First-principles data

We ran TASK on an O vacancy near the interface of nitrided SiO2 on the polar faces of 4H-SiC (5.4 Å into the amorphous SiO2 from interface 2, the C face, (000-1), of 4H-SiC against nitrided SiO2, at a site bonded to 2 Si) (remark: one site in one model; a lower state of another sort isn't counted; not converged with the cell's size; the same calculation in HSE06 missed its lab check) and found that its effective correlation energy U (charge +1) is -0.67 eV.

When gaseous CrO (name: chromium monoxide) is calculated with ωB97M-V//ωB97X-D3(BJ), the Cr 4s share of the orbital emptied by vertical ionization is 61 %, the Cr 3d share of the orbital emptied by vertical ionization is 20 %, the O 2p share of the orbital emptied by vertical ionization is 10 %, the share of the orbital emptied by vertical ionization that lies outside the free atoms' occupied shells is 8 % and the root-mean-square radius of the orbital emptied by vertical ionization is 1.7 Å.

When CH₂CCHC(CH₂)O* -> CH₂CCHCCH₂* + O* on PtSi(011) with Si termination, in the b < a < c setting is calculated with optB88-vdW//rev-vdW-DF2 (remark: not checked against measurements; the surface itself rearranges), the reaction energy (each species adsorbed separately) is 0.37 eV.

When atomic F_ads on the (111) face of copper in Fm3̄m (unreconstructed, with the B step (close-packed, with a triangular microfacet), on the vicinal (332) surface with terraces 11.7 Å wide, one F per 7.6 Å of step, with F in the terrace's middle, in an fcc hollow, bonded to 3 Cu of the terrace) is calculated with DFT-PBEsol (remark: converged only to about 0.04 eV), the change in the work function from the clean surface's is 0.17 eV.

We ran ωB97X-D3(BJ) on the gas-phase ligand-exchange reaction NbI₅ + SiH₃N(CH₃)₂ → Nb(N(CH₃)₂)I4 + SiH₃I and found that its Nb-N distance (new bond in the first product) is 1.88 Å, its Nb-N Mayer bond order (new bond in the first product) is 1.33, its Hirshfeld charge on the Nb in the first product is 0.56 e, its Si-I distance (new bond in the second product) is 2.42 Å, its Si-I Mayer bond order (new bond in the second product) is 1.14 and its Hirshfeld charge on the Si in the second product is 0.28 e.

When a defect pair of substitutional N on the O site and substitutional C on the O site in monoclinic zirconia in P2₁/c (charge +1, on the O site with 3 Zr at 2.05 to 2.16 Å, atom: C with 1 N at 1.28 Å and 4 Zr at 2.34 to 2.84 Å, part of the defect) is calculated with r²SCAN ΔSCF (remark: such values missed their lab check), the initial-state part of the C 1s shift (relative to interstitial C at charge +4) is -6.37 eV.

We ran RPBE//r²SCAN+rVV10 on the removal of one surface atom as InBr3(g) on initially bare bixbyite In2O3(111), after adsorbing 6.8 HBr per nm² (1.78 nm² cell) (remark: not checked against measurements; a rebuilt layer, which a real surface needn't reach; an upper bound) and found that its removal energy (at the easiest site found, with any ligands taken from the surface) is 0.46 eV.

We ran r²SCAN+rVV10 on perovskite BaTiO3 with 1 Y for Ti and 1 Ta for Ti in 8 formula units (lowest arrangement found, stress-free, space group Cm, pseudocubic axes a ≤ b ≤ c) (remark: not checked against measurements; the cell is polar, so this may be a frozen ferroelectric's response; includes local shifts around the defects) and found that its ionic polarization from formal charges is 24.0 μC/cm².

When isolated F adatom on an unsupported 1T-PtS₂ monolayer is calculated with rev-vdW-DF2, the most stable charge with Fermi level in mid gap is 0.00 e.

When the reaction Ru(tmm)(CO)3 → Ru(tmm)(CO)2* + CO* (Ru(tmm)(CO)3 = tricarbonyl(trimethylenemethane)ruthenium) on W(110) (clean surface) (1.13 nm² cell, gas at 10 Pa) is calculated with transition-state theory on rev-vdW-DF2//r²SCAN+rVV10 (remark: this method missed its lab check on sticking probabilities; the adsorbed molecule has a nearly broken bond; with estimated vibrations), the log10 of the rate constant of the reaction from the adsorbed state in s⁻¹ (250 °C) is 9.6.

When the cleavage of the Si–O bond by aqueous OH⁻ in the Si(OSiH₃)(OH)₂-OSiH₃ cluster model of SiO₂ (3 further explicit waters, etchant at 1 mol/L, associative path) is calculated with r²SCAN-D4/SMD//B3LYP-D4 (remark: this method missed its lab check), the Gibbs energy barrier at 25 °C (largest rise from the reactants or any minimum reached first) is 54.5 kJ/mol and the log10 of the Eyring rate per bond in s⁻¹ (25 °C, 1 mol/L of etchant) is 3.2.

When the reaction HCOOH* → HCO* + OH* on Ru(0001) precovered with 1.9 (EtCp) per nm² (1.59 nm² cell) is calculated with harmonic transition-state theory on rev-vdW-DF2 (remark: this method missed its lab check on clean surfaces' barriers), the log10 of the forward rate constant in s⁻¹ (200 °C) is 10.0, the log10 of the forward rate constant in s⁻¹ (300 °C) is 10.4 and the log10 of the forward rate constant in s⁻¹ (400 °C) is 10.7.

When substitutional Y on the Zn site in B4 zinc oxide (in its lowest form at each charge) is calculated with DD-r²SCAN (remark: not checked against measurements), the lowest principal value of the elastic dipole (positive if it expands the crystal) (charge +1, Fermi level at the valence band top) is 7.8 eV, the middle principal value of the elastic dipole (positive if it expands the crystal) (charge +1, Fermi level at the valence band top) is 12.8 eV and the highest principal value of the elastic dipole (positive if it expands the crystal) (charge +1, Fermi level at the valence band top) is 12.8 eV.

We ran DFT-HSE06 on W on B's site in BN in F-43m and found that its distance from the W atom to its nearest neighbour, N (charge +2) is 1.83 Å, its displacement of the W atom from the lattice site (charge +2) is 0.02 Å, its distance from the W atom to its nearest neighbour, N (charge +1) is 1.86 Å, its displacement of the W atom from the lattice site (charge +1) is 0.02 Å, its distance from the W atom to its nearest neighbour, N (charge 0) is 1.84 Å and its displacement of the W atom from the lattice site (charge 0) is 0.18 Å.

When the gas-phase reaction AlH(CH3)2 → AlH(CH2) + CH4 is calculated with r²SCAN+rVV10//PBE0-D3(BJ) (remark: the same calculation in ωB97M-V missed its lab check on main-group barriers), the activation enthalpy at 298 K (one step) is 300.4 kJ/mol.

We ran r²SCAN+rVV10 on 4H-SiC(0001), with one H on each top Si atom, after adsorbing 4.1 HF per nm² (0.98 nm² cell) (remark: a rebuilt layer, which a real surface needn't reach; on the hexagonally stacked one of this polytype's two terraces) and found that its number of broken back bonds in the cell is 4.